Calculated properties

formula	space group	case	method	surface energy [J/m²]
Mg4PtSi2	R-3m	(11-20) surface, 4.4 Å film	PET-MAD-S 1.6 (machine-learned potential)	0.91
HfPd2Si2	I4/mmm	(100) surface, 5.8 Å film	r²SCAN	1.83